* VPtNi (space group Imm2), (010) surface, 5.5 Å film: DFT-PBE near-Fermi-level density of states (DOS, window half-width ≈ 0.2 eV) 1.722 states/eV per atom
* Zr2Al (101) (space group I4/mcm), slab thickness = 4.2 Å: DFT (r2SCAN) near-Fermi-level density of states (DOS, window half-width ≈ 0.2 eV) 1.247 states/eV per atom
* PdAuSn8 (010) (space group C222), slab thickness = 17.6 Å: DFT-PBE (remark: doubtful) near-Fermi-level density of states (DOS, window half-width ≈ 0.2 eV) 0.471 states/eV per atom
* Cu, (110) film, about 8 Å thick: MS2 (remark: doubtful) near-Fermi-level density of states (DOS, window half-width ≈ 0.2 eV) 0.391 states/eV per atom
* ordered Sn0.5Ge0.5 (0001) (space group P-6m2), 21.1 Å film with H-terminated surfaces: WC near-Fermi-level density of states (DOS, window half-width ≈ 0.2 eV) 0.028 states/eV per atom
* orthorhombic MnP (001) (space group Pnma), slab thickness = 8.8 Å: DFT-PBE near-Fermi-level density of states (DOS, window half-width ≈ 0.2 eV) 0.633 states/eV per atom, spin polarization near the Fermi level -37.87 %, maximum local spin moment 2.255 Bohr magnetons
* Fe2Pt3Ni (space group P2/m): DFT-PBE near-Fermi-level density of states (DOS, window half-width ≈ 0.2 eV) 0.958 states/eV per atom, spin polarization near the Fermi level -55.35 %, maximum local spin moment 2.998 Bohr magnetons
* hcp Lu: DFT-PBE near-Fermi-level density of states (DOS, window half-width ≈ 0.2 eV) 1.710 states/eV per atom, average band velocity magnitude at EF 3.044 10⁵ m/s
* RhCo2, (001) film, about 12 Å thick ({110} on the underlying cubic axes): DFT-PBE near-Fermi-level density of states (DOS, window half-width ≈ 0.2 eV) 1.431 states/eV per atom, spin polarization near the Fermi level -38.64 %, maximum local spin moment 1.822 Bohr magnetons
* η2-AlCu (100) (space group C2/m), slab thickness = 11.0 Å: WC near-Fermi-level density of states (DOS, window half-width ≈ 0.2 eV) 0.333 states/eV per atom
* InBi (100) (space group P4/nmm), slab thickness = 9.8 Å: DFT-PBEsol (remark: doubtful) near-Fermi-level density of states (DOS, window half-width ≈ 0.2 eV) 0.412 states/eV per atom
* NiCuSi (110) (space group F-43m), slab thickness = 7.6 Å: revPBE near-Fermi-level density of states (DOS, window half-width ≈ 0.2 eV) 0.471 states/eV per atom
* TaMoN2 (space group P-3m1): DFT-PBEsol near-Fermi-level density of states (DOS, window half-width ≈ 0.2 eV) 0.383 states/eV per atom, average band velocity magnitude at EF 6.310 10⁵ m/s
* YAuPb (110) (space group F-43m), slab thickness = 11.9 Å: DFT (r2SCAN) near-Fermi-level density of states (DOS, window half-width ≈ 0.2 eV) 0.373 states/eV per atom
* Ni3Al4 (001) (space group C2/m), slab thickness = 13.7 Å: DFT-PBE (remark: doubtful) near-Fermi-level density of states (DOS, window half-width ≈ 0.2 eV) 0.513 states/eV per atom
* L10 AuAg (101), slab thickness = 14.4 Å: DFT-PBEsol near-Fermi-level density of states (DOS, window half-width ≈ 0.2 eV) 0.300 states/eV per atom
* InSn (space group C2/m): WC near-Fermi-level density of states (DOS, window half-width ≈ 0.2 eV) 0.459 states/eV per atom, average band velocity magnitude at EF 13.50 10⁵ m/s
* NiSi (space group Pmmn): DFT-PBE near-Fermi-level density of states (DOS, window half-width ≈ 0.2 eV) 0.271 states/eV per atom, average band velocity magnitude at EF 5.742 10⁵ m/s
* CuSnO2 (space group P4mm), 2D sheet, thickness of 2 layers: PBE+D3(BJ) (remark: doubtful) near-Fermi-level density of states (DOS, window half-width ≈ 0.2 eV) 0.320 states/eV per atom
* B2 GaCo (space group Pm-3m): WC near-Fermi-level density of states (DOS, window half-width ≈ 0.2 eV) 0.651 states/eV per atom, average band velocity magnitude at EF 2.513 10⁵ m/s
* MgSnN2 (11-20) (space group P-6m2), slab thickness = 5.6 Å: WC (remark: doubtful) near-Fermi-level density of states (DOS, window half-width ≈ 0.2 eV) 0.113 states/eV per atom
* TiSnS2Se2 (space group P2/m): PW91 near-Fermi-level density of states (DOS, window half-width ≈ 0.2 eV) 0.251 states/eV per atom
* CrSi (space group P213), (001) surface, 4.6 Å film: DFT-PBE (remark: doubtful) near-Fermi-level density of states (DOS, window half-width ≈ 0.2 eV) 0.633 states/eV per atom
* Cs2ZrPAs (010) (space group Immm), slab thickness = 10.7 Å: RPBE near-Fermi-level density of states (DOS, window half-width ≈ 0.2 eV) 0.908 states/eV per atom